First-principles data

As<sub>8</sub>KNa<sub>7</sub>Pt<sub>8</sub>S<sub>16</sub> in P1 by r2SCAN+rVV10 -> mass density 5.48 g cm⁻³, energy relative to the most stable decomposition products 9 meV per atom, atomization energy per atom 4.03 eV/atom
rhodium selenide RhSe<sub>2</sub> in Pnma by r²SCAN -> mass density 7.34 g cm⁻³, energy relative to the most stable decomposition products -34 meV per atom, atomization energy per atom 4.02 eV/atom; vs experimental value: RhSe2 (pyrite, Pa-3): density = 8.03 g/cm³ (powder, experimental density)
sodium yttrium carbide NaY<sub>11</sub>C<sub>6</sub> in R-3m by r²SCAN -> mass density 4.23 g cm⁻³, energy relative to the most stable decomposition products 66 meV per atom, atomization energy per atom 5.45 eV/atom, density of states at the Fermi energy 0.26 per eV per atom
Ca-Al compound CaAl in Pnma by r²SCAN -> mass density 1.95 g cm⁻³, energy relative to the most stable decomposition products 40 meV per atom, atomization energy per atom 3.10 eV/atom, density of states at the Fermi energy 0.59 per eV per atom
S<sub>2</sub>Sc<sub>2</sub>Si<sub>2</sub>SrY in Pmmn by r²SCAN -> mass density 3.82 g cm⁻³, energy relative to the most stable decomposition products 61 meV per atom, atomization energy per atom 5.22 eV/atom, density of states at the Fermi energy 0.36 per eV per atom
calcium terbium palladium phosphide CaTbPd<sub>2</sub>P<sub>2</sub> in P6<sub>3</sub>/mmc by r²SCAN -> mass density 6.77 g cm⁻³, energy relative to the most stable decomposition products -10 meV per atom, density of states at the Fermi energy 0.25 per eV per atom
lead cadmium bromide PbCdBr<sub>4</sub> in P2/c by r2SCAN+rVV10 -> mass density 5.77 g cm⁻³, energy relative to the most stable decomposition products 43 meV per atom, atomization energy per atom 2.74 eV/atom
GeO<sub>4</sub>Ra<sub>2</sub> in Pbam by r²SCAN -> mass density 7.66 g cm⁻³, energy relative to the most stable decomposition products 28 meV per atom, atomization energy per atom 5.19 eV/atom
magnesium cadmium fluoride Mg<sub>2</sub>CdF<sub>6</sub> in P4<sub>2</sub>/mnm by PBEsol -> mass density 4.12 g cm⁻³
vanadium cadmium carbide V<sub>3</sub>Cd<sub>4</sub>C<sub>2</sub> in R-3m by r²SCAN -> mass density 7.90 g cm⁻³, energy relative to the most stable decomposition products 32 meV per atom, atomization energy per atom 4.03 eV/atom, density of states at the Fermi energy 0.50 per eV per atom
Al2Te3 in Cc by r²SCAN -> mass density 4.44 g cm⁻³, energy relative to the most stable decomposition products 17 meV per atom, atomization energy per atom 3.34 eV/atom; vs experimental value: Al2Te3 (phase not stated): density = 4.5 g/cm³ (300 K), cohesive energy = 3.36 eV per atom (heats of formation)
CaFeO<sub>5</sub>Si in C2/c by r²SCAN -> mass density 3.84 g cm⁻³, energy relative to the most stable decomposition products 22 meV per atom, atomization energy per atom 5.76 eV/atom
O<sub>4</sub>SiZn<sub>2</sub> in I-42d by r2SCAN+rVV10 -> mass density 4.70 g cm⁻³, energy relative to the most stable decomposition products -19 meV per atom, atomization energy per atom 5.06 eV/atom; vs experimental value: O4SiZn2 (willemite, R-3): density = 4 g/cm³ (specific gravity)
NiO<sub>6</sub>Si<sub>2</sub>Zn in C2/c by r2SCAN+U -> mass density 4.26 g cm⁻³, energy relative to the most stable decomposition products 11 meV per atom
Mn-Co-Ga compound MnCo<sub>4</sub>Ga<sub>3</sub> in Pmmm by r²SCAN -> mass density 8.83 g cm⁻³, energy relative to the most stable decomposition products 8 meV per atom, atomization energy per atom 4.04 eV/atom, density of states at the Fermi energy 0.35 per eV per atom
barium ruthenium oxide Ba<sub>7</sub>Ru<sub>8</sub>O<sub>32</sub> in P1 by r²SCAN -> mass density 4.59 g cm⁻³, density of states at the Fermi energy 0.29 per eV per atom